First-principles data

[r²SCAN] O₆Sb₂SnTe (C2/m, no. 12): crystallographic density Dx = 5.43 g/cm3, ΔE vs. competing phases = 170 meV/atom, E_coh per atom = 4.06 eV atom⁻¹